Task: estimate the r²SCAN result for intermetallic Ti₂VPd [Ama2].
Answer: net magnetic moment μ 0.0 μB/atom

Q: What does r²SCAN give for the copper indium gallium sulfide Cu₂InGaS₄ [I4̄]?
A: The Ga 4s-band center vs. VBM (occupied states) is -8.54 eV, the Ga 4p electron count per atom (filled states) is 1.7, the S 3p electron count per atom (filled states) is 4.7 and the S 3p-band center vs. VBM (occupied states) is -4.16 eV.

Q: What does r2SCAN with spin–orbit coupling give for the sodium bromide NaBr₇ [P1̄]?
A: The valence-band spin splitting is 0.00 meV, the valence-band spin-splitting coefficient α is 0.00 eV Å, the spin splitting of the conduction band is 0.00 meV and the conduction band spin splitting parameter αc is 0.00 eV Å.

Q: What does r2SCAN+rVV10 shifted to the HSE06 gap give for thallium cadmium chloride [Pnma]?
A: The direct-transition absorption onset at α = 1 × 10⁴ cm⁻¹ is 4.45 eV, the computed absorption threshold measured from the band-gap energy is 0.44 eV, the direct-transition absorption onset at α = 10 × 10⁴ cm⁻¹ is 5.00 eV, the direct optical absorption coefficient α at λ = 589 nm is 0.00 per μm and the ideal solar cell efficiency for a 0.5 μm thick absorber with direct absorption only is 0.0 %.

Q: What does r2SCAN+U give for NiFeTa4O12 [Cmmm]?
A: The zz component of the Ni electric-field-gradient tensor in its principal axis system is 0.90 ×10²¹ V/m², the EFG asymmetry parameter η at the Ni site is 0.05, the abs(CQ) for Ni is 3.52 MHz, the position of the highest-frequency peak in the nickel NQR spectrum is 1.76 MHz, the zz component of the Fe electric-field-gradient tensor in its principal axis system is 17.2 ×10²¹ V/m² and the EFG asymmetry parameter η at the Fe site is 0.28.

Q: What does r²SCAN give for HfZrTiIr [Imm2]?
A: The Hf 5d electron count per atom (filled states) is 3.0, the hafnium 5d band centre (filled states only, Fermi level at zero) is -2.41 eV, the Zr 4d electron count per atom (filled states) is 3.2, the zirconium 4d band centre (filled states only, Fermi level at zero) is -1.90 eV, the Ti 3d electron count per atom (filled states) is 2.9 and the titanium 3d band centre (filled states only, Fermi level at zero) is -1.46 eV.

Task: estimate the r2SCAN+rVV10 result for C₁₃H₂₁NaO₄ [P1].
Answer: volume per atom 9 A^3/atom

Task: estimate the r2SCAN+rVV10 result for Rb2PbHg2Te4 [C2/m].
Answer: effective hole mass parallel to b 0.39 mₑ, valence-band hole effective mass at an angle of 2° to c 0.74 mₑ and hole effective mass at 2° from the a* axis 17 mₑ

Task: estimate the r2SCAN+U result for the barium vanadium oxide Ba₂VO₄ [P2₁/c].
Answer: shear modulus G 32.9 GPa, Young's modulus of elasticity 85.1 GPa, Poisson coefficient 0.29, crystallographic density Dx 5.33 g/cm^3, bulk modulus 67.4 GPa and universal anisotropy factor AU 0.35

Task: estimate the r²SCAN result for LaAu2AlSi [P4/nmm].
Answer: spectral reflectance R(λ) at 450 nm 49 %, spectral reflectance R(λ) at 550 nm 48 %, spectral reflectance R(λ) at 633 nm 47 % and spectral reflectance R(λ) at 650 nm 47 %

Q: What does r²SCAN give for La4Ni6Al23 [C2/m]?
A: The DOS at the Fermi level is 0.26 per eV per atom.

Task: estimate the r2SCAN+U+rVV10 shifted to the HSE06 gap result for MnGeBr₄ [C2/m].
Answer: RI (long-wavelength limit) 2.20, electronic part of the relative permittivity (εel) 4.85, real part of the complex refractive index at 589 nm 2.31, long-wavelength birefringence 0.108, birefringence at 589 nm 0.131 and Abbe number 15

Task: estimate the r2SCAN+rVV10 result for C₄₀H₂₄S₂ [P1̄].
Answer: 44 component of the elastic stiffness tensor in Voigt notation 3.0 GPa, 55 component of the elastic stiffness tensor in Voigt notation 5.9 GPa, 66 component of the elastic stiffness tensor in Voigt notation 5.8 GPa, 14 component of the elastic stiffness tensor in Voigt notation -0.6 GPa, 15 component of the elastic stiffness tensor in Voigt notation 2.2 GPa and 16 component of the elastic stiffness tensor in Voigt notation 1.5 GPa

Q: What does r2SCAN+rVV10 give for the potassium sodium indium iodide KNa₂In₃I₆ [C2/m]?
A: The computed minimum vertical band gap in the presence of SOC is 2.47 eV.

Task: estimate the r²SCAN result for intermetallic Tm₅Tl₃ [P6₃/mcm].
Answer: DOS at the Fermi level 1.00 per eV per atom

Q: What does r2SCAN+rVV10 shifted to the HSE06 gap give for C₇H₈AgN₅O₃ [P1̄]?
A: The direct-transition absorption onset at α = 1 × 10⁴ cm⁻¹ is 4.09 eV, the computed absorption threshold measured from the band-gap energy is 0.78 eV, the direct-transition absorption onset at α = 10 × 10⁴ cm⁻¹ is 4.70 eV, the direct optical absorption coefficient α at λ = 589 nm is 0.00 per μm and the ideal solar cell efficiency for a 0.5 μm thick absorber with direct absorption only is 0.8 %.

Task: estimate the r²SCAN result for L12 CrNi3 [Pm-3m].
Answer: E_f 0.0 eV per atom

Task: estimate the r2SCAN+rVV10 result for ZnInGaTe₂Se₂ [C2].
Answer: effective mass of electrons 0.22 mₑ

Q: What does r2SCAN+rVV10 give for C₂₄H₂₀AsI [I4̄]?
A: The zz component of the As electric-field-gradient tensor in its principal axis system is 0.61 ×10²¹ V/m², the EFG asymmetry parameter η at the As site is 0.00, the abs(CQ) for As is 4.61 MHz, the position of the highest-frequency peak in the arsenic NQR spectrum is 2.30 MHz, the zz component of the I electric-field-gradient tensor in its principal axis system is 3.97 ×10²¹ V/m² and the EFG asymmetry parameter η at the I site is 0.00.

Q: What does r2SCAN+rVV10 give for HgI2 [I41/amd]?
A: The computed Eg^dir is 1.55 eV and the computed SOC-corrected band gap is 1.27 eV.
In experiments on HgI2 (red tetragonal, P42/nmc), the band gap is 2.1 eV (300 K). In experiments on HgI2 (α, tetragonal), the band gap is 2.13 eV (direct).

Q: What does r²SCAN give for the rubidium potassium mercury oxide Rb₂K₂Hg₂O [C2/m]?
A: The Hg 5d projected DOS at the Fermi level (states/eV per Hg atom) is 0.002 and the O 2p projected DOS at the Fermi level (states/eV per O atom) is 0.060.

Task: estimate the r2SCAN+U result for the copper nickel rhodium oxide CuNiRhO₄ [Imma].
Answer: Cu 3d electron count per atom (filled states) 9.3, copper 3d band centre (filled states only, Fermi level at zero) -3.47 eV, Ni 3d electron count per atom (filled states) 8.2, nickel 3d band centre (filled states only, Fermi level at zero) -3.38 eV, Rh 4d electron count per atom (filled states) 7.0 and rhodium 4d band centre (filled states only, Fermi level at zero) -3.15 eV

Q: What does r2SCAN+rVV10 give for AcH₂At [P3̄m1]?
A: The distance between the nearest actinium and hydrogen atoms is 2.49 Å and the distance between the nearest hydrogen and astatine atoms is 3.44 Å.

Task: estimate the r²SCAN result for Sr2AuGa2 [C2/m].
Answer: 44 component of the elastic stiffness tensor in Voigt notation 26.4 GPa, 55 component of the elastic stiffness tensor in Voigt notation 18.4 GPa, 66 component of the elastic stiffness tensor in Voigt notation 20.4 GPa, 15 component of the elastic stiffness tensor in Voigt notation -12.1 GPa, 25 component of the elastic stiffness tensor in Voigt notation -1.9 GPa and 35 component of the elastic stiffness tensor in Voigt notation -3.4 GPa

Task: estimate the HSE result for Cs₃Ag₂Cl₂F₅ [I4/mmm].
Answer: computed bandgap 0.2 eV

Task: estimate the r²SCAN result for the strontium palladium germanide SrPd₂Ge [R3̄m].
Answer: average volume of strontium atoms by Bader partitioning 20.0 Å^3, average volume of palladium atoms by Bader partitioning 23.1 Å^3 and average volume of germanium atoms by Bader partitioning 21.2 Å^3

Q: What does r²SCAN give for the iron nickel germanide FeNiGe₄ [I4/mcm]?
A: The imaginary part of the interband dielectric function at 0.5 eV is 69, the imaginary part of the interband dielectric function at 0.75 eV is 53, the imaginary part of the interband dielectric function at 1 eV is 48, the imaginary part of the interband dielectric function at 1.25 eV is 42, the imaginary part of the interband dielectric function at 1.5 eV is 43 and the imaginary part of the interband dielectric function at 2 eV is 27.

Task: estimate the r²SCAN result for intermetallic BaAg₂Ga₆ [Immm].
Answer: Ga 4p electron count per atom (filled states) 2.3 and gallium 4p band centre (filled states only, Fermi level at zero) -3.17 eV

Task: estimate the r²SCAN result for Sc2MnCuC [P4/mmm].
Answer: net magnetic moment μ 0.0 μB/atom

Task: estimate the r²SCAN result for CaGaGe [C2/m].
Answer: E_f -0.5 eV per atom

Q: What does r²SCAN give for Co4AgGa5 [P4/mmm]?
A: The bulk modulus B is 147 GPa.

Q: What does r²SCAN give for the 155Gd Mössbauer spectrum of lithium gadolinium ytterbium sulfide LiGdYbS₃ [C2/m]?
A: The Gd isomer shift relative to the SmPd₃ source is 0.51 mm/s, the quadrupolar coupling constant at the Gd nucleus is -0.59 mm/s and the zz component of the Gd electric-field-gradient tensor in its principal axis system is -1.33 ×10²¹ V/m².